Q: What does r2SCAN+rVV10 give for the (100) face of ThSi (thorium monosilicide) [Fm-3m, No. 225]?
A: The surface energy is 1.1 J/m2.

Q: What does DFT (PBEsol) give for ZnUO<sub>4</sub> (zinc uranate) [R-3m, No. 166]?
A: The volume is 11 Å³/atom.

Task: estimate the r2SCAN meta-GGA result for Ti<sub>5</sub>TaAlSnO [Pmn2<sub>1</sub>, No. 31].
Answer: volume 16 Å³/atom

Q: What does band alignment in G0W0 (on r2SCAN's bands) give for Zn<sub>3</sub>GaS<sub>4</sub>Cl(001) surface [I-4, No. 82]?
A: The ionisation energy by G0W0 at the most stable face is 9.53 eV and the electron affinity by G0W0 is 5.74 eV.

Task: estimate the r2SCAN meta-GGA result for Ta<sub>8</sub>SiBSb<sub>4</sub>H<sub>2</sub> [I422, No. 97].
Answer: volume 17 Å³/atom

Task: estimate the r2SCAN+rVV10 result for LiMg2InO4 [P4/mmm].
Answer: volume 10 Å³/atom

Task: estimate the r2SCAN meta-GGA result for WNi<sub>9</sub>Zn<sub>2</sub> [I4/mmm, No. 139].
Answer: bulk modulus 209 GPa

Q: What does r2SCAN meta-GGA give for BaAl<sub>2</sub>Ge<sub>2</sub> [P-3m1, No. 164]?
A: The bulk modulus is 57 GPa.

Q: What does r2SCAN meta-GGA give for MgAu2HfO4 [P2/m]?
A: The energy of formation is -2.1 eV/atom.

Task: estimate the r2SCAN meta-GGA result for Sr4AgO4(O2) [C2/c].
Answer: shear modulus 38 GPa and Young's modulus 97 GPa

Q: What does r2SCAN meta-GGA give for SrLaBiZnO<sub>6</sub> [P2<sub>1</sub>, No. 4]?
A: The density is 7.29 g/cm³, the energy above competing phases is 17 meV/atom and the cohesive energy is 4.93 eV/atom.

Task: estimate the HSE06 hybrid DFT result for Sr4OsN4 [P-1].
Answer: calculated band gap 0.5 eV

Task: estimate the HSE06 hybrid DFT result for MgCdZn<sub>2</sub>Be<sub>4</sub>Te<sub>8</sub> [P1, No. 1].
Answer: calculated least direct gap 2.76 eV

Q: What does r2SCAN+rVV10 give for K<sub>3</sub>ScBr<sub>6</sub> [C2/c, No. 15]?
A: The net moment is 0.0 μB/atom.

Q: What does r2SCAN meta-GGA give for Tl<sub>2</sub>MgB<sub>4</sub>O<sub>10</sub>(10-2) surface [P2<sub>1</sub>/c, No. 14]?
A: The surface energy is 1.0 J/m2.

Task: estimate the r2SCAN+U result for ZnMnTeO<sub>6</sub> [P-31c, No. 163].
Answer: density 5.92 g/cm³ and energy above competing phases -12 meV/atom

Q: What does the study of adsorption in HSE06 (starting from r2SCAN+rVV10's structures) give for AgMgInSe<sub>3</sub>(010) surface [Cm, No. 8]?
A: The adsorption energy of CO by HSE06 is -0.38 eV.

Task: estimate the r2SCAN meta-GGA result for Ta2FeOsAl2 [Cmcm].
Answer: volume 15 Å³/atom

Task: estimate the r2SCAN, against HSE06's band edges result for interstitial Au in BaBeO2 [R-3c].
Answer: defect's donor level, below the conduction-band bottom 2.72 eV, defect's acceptor level, above the valence-band top 2.51 eV and defect's deepest level, from the nearer band edge 2.51 eV

Task: estimate the HSE06 hybrid DFT result for CuAl<sub>3</sub>P<sub>2</sub>Se<sub>2</sub> [P-4m2, No. 115].
Answer: calculated least direct gap 1.92 eV, density 3.57 g/cm³ and energy above competing phases 8 meV/atom

Q: What does r2SCAN meta-GGA give for Cu<sub>5</sub>CoAs<sub>2</sub>Se<sub>4</sub> [P-6m2, No. 187]?
A: The density is 5.86 g/cm³, the energy above competing phases is 192 meV/atom, the cohesive energy is 3.38 eV/atom and the states at Fermi level is 0.52 per eV per atom.

Task: estimate the r2SCAN+rVV10 result for Lu<sub>2</sub>Sc<sub>2</sub>C<sub>3</sub>(100) surface [I2<sub>1</sub>3, No. 199].
Answer: semilocal ionisation energy 3.29 eV and semilocal electron affinity 2.63 eV

Q: What does r2SCAN meta-GGA give for Sc<sub>11</sub>Ni<sub>8</sub>Bi<sub>11</sub>(001) surface [C2, No. 5]?
A: The adsorption energy of whole CH4 in r2SCAN is -0.18 eV.

Q: What does r2SCAN meta-GGA give for Cs2Sn(IO3)6 [R-3]?
A: The shear modulus is 19 GPa and the Young's modulus is 47 GPa.